Simulation summary

Formula	Space group	Case	Theory	Remark	Defect formation energy [eV]
tetragonal WO3	P4/nmm, tetragonal	neutral vacant W site, W-rich case, periodic cell with 32 atoms	RPBE	doubtful: it includes the strain energy of another functional's geometry	17.99
orthorhombic ordered Ga0.2Al0.8As	Imm2, orthorhombic	neutral vacant As site (next to 4 Al), pure-element reservoirs, 30-atom supercell	PET-OMat-S+D3(BJ) (machine-learned potential)	-	3.73
trigonal GaInCu2O4	P-3m1, trigonal	neutral O self-interstitial, pure-element reservoirs, 32-atom supercell	PBEsol	-	-0.28
monoclinic Al3Ga2InN6	Cm, monoclinic	neutral vacant N site (site 2 of 6), pure-element reservoirs, 36-atom supercell	PBE	-	4.37
GeSi5C6	P3m1	neutral Si vacancy (site 3 of 5), 48-atom cell, from the pure elements	SevenNet-0 (machine-learned potential)	-	8.18
hexagonal ordered WS0.5Se1.5	P-6m2, hexagonal	neutral interstitial F, pure-element reservoirs, 36-atom supercell	LDA	doubtful: it includes the strain energy of another functional's geometry	0.07
tetragonal ordered Cd0.2Hg0.8S	I-4m2, tetragonal	neutral vacant S site (site 3 of 3), pure-element reservoirs, 30-atom supercell	PBEsol	-	1.95
fluorite-type Al2Cu	Fm-3m	neutral Al vacancy, 48-atom cell, Cu-rich	PBEsol	doubtful: it includes the strain energy of another functional's geometry	2.00
β-Si3N4	-	neutral vacant N site (site 1 of 2), Si-rich case, periodic cell with 28 atoms	RPBE	doubtful: it includes the strain energy of another functional's geometry	3.62
orthorhombic ordered Sn0.25Si0.25Ge0.5	Pmn21, orthorhombic	neutral Ge-on-Si antisite, pure-element reservoirs, 32-atom supercell	PBE	doubtful: it includes the strain energy of another functional's geometry	-0.03
hexagonal Na6SbBi	P-6m2, hexagonal	neutral interstitial O, pure-element reservoirs, 24-atom supercell	PBE	doubtful: it includes the strain energy of another functional's geometry	-1.91
rhombohedral GaInNAs	R3m, rhombohedral	neutral In-on-Ga antisite, pure-element reservoirs, 28-atom supercell	PBE+D3	doubtful: it includes the strain energy of another functional's geometry	-0.08
zinc-blende AlSb	-	neutral Sb-on-Al antisite, Sb-rich case, periodic cell with 32 atoms	r²SCAN	doubtful: it includes the strain energy of another functional's geometry	1.37
rhombohedral NiO	R-3m, rhombohedral	neutral vacant Ni site, O-rich case, periodic cell with 28 atoms	vdW-DF-cx	doubtful: it includes the strain energy of another functional's geometry	-1.41
trigonal ordered Sn0.125Ge0.875	P3m1, trigonal	neutral Sn-on-Ge antisite (site 2 of 7), Sn-rich case, periodic cell with 32 atoms	LDA	doubtful: it includes the strain energy of another functional's geometry	0.14
trigonal Ga3InSe2S2	P3m1, trigonal	neutral S-on-Se antisite (site 1 of 2), pure-element reservoirs, 32-atom supercell	SevenNet-0+D3(BJ) (machine-learned potential)	-	-0.27
MgSnN2	R3m	neutral N vacancy (next to 1 Mg and 3 Sn), 28-atom cell, from the pure elements	SevenNet-l3i5 (machine-learned potential)	-	1.66
A15 IrTi3	-	neutral vacant Ti site, Ti-rich case, periodic cell with 32 atoms	PBE	-	2.19
orthorhombic Al2InP3	Imm2, orthorhombic	neutral vacant Al site, pure-element reservoirs, 30-atom supercell	PBEsol	-	5.10
hexagonal CdH2O2	-	neutral vacant Cd site, pure-element reservoirs, 30-atom supercell	SevenNet-0 (machine-learned potential)	doubtful: it includes the strain energy of another functional's geometry	4.74
fluorite-type NiSi2	-	neutral Si-on-Ni antisite, Ni-rich case, periodic cell with 24 atoms	LAK	doubtful: it includes the strain energy of another functional's geometry	3.59
tetragonal MoGeSi	I4mm, tetragonal	neutral vacant Ge site, pure-element reservoirs, 27-atom supercell	PET-OMAD-S (machine-learned potential)	-	1.89
monoclinic Al5GaAs6	Cm, monoclinic	neutral Ga-on-Al antisite (site 2 of 5), pure-element reservoirs, 36-atom supercell	PET-OMat-S (machine-learned potential)	-	0.31
orthorhombic ordered PtGe0.5Si0.5	Pmc21, orthorhombic	neutral vacant Ge site, pure-element reservoirs, 32-atom supercell	PBEsol	-	1.00
tetragonal ordered Hf0.8Ti0.2N	I4/mmm, tetragonal	neutral vacant Hf site (site 2 of 2), pure-element reservoirs, 50-atom supercell	PBEsol	doubtful	2.63
TiMo3N4	P-6m2	neutral Mo vacancy (site 1 of 2), under +1.5% of biaxial strain in the (0001) plane, 32-atom cell, from the pure elements	PBE	-	2.07
orthorhombic SiO2	Imma, orthorhombic	neutral vacant O site (site 1 of 3), O-rich case, periodic cell with 36 atoms	PBE	-	5.19
trigonal AlGaInP3	P3m1, trigonal	neutral Al self-interstitial, pure-element reservoirs, 24-atom supercell	revPBE	doubtful: it includes the strain energy of another functional's geometry	3.04
orthorhombic ordered Sn0.5Ge0.5O2	Pmn21, orthorhombic	neutral vacant Sn site, pure-element reservoirs, 24-atom supercell	AM05	doubtful: it includes the strain energy of another functional's geometry	11.46
CuGaSSe	I212121	neutral Se vacancy, 32-atom cell, from the pure elements	PET-MAD-S 1.6+D3(BJ) (machine-learned potential)	-	2.79
rhombohedral Ge	R-3m, rhombohedral	neutral interstitial F, biaxially strained by +2% in the (111) plane, supercell of 32 atoms, pure-element chemical potentials	optB86b-vdW	doubtful: it includes the strain energy of another functional's geometry	-2.21
Ga7P4As2Sb	P1	neutral Ga vacancy (next to 1 As, 1 P and 2 Sb), 28-atom cell, from the pure elements	PBEsol	-	2.28